| Compound | Symmetry | Functional | avg. NN distance at the Se site (2 neighbors) [angstrom] |
|---|---|---|---|
| monoclinic TaNSe | C2/m | HSE | 2.621 |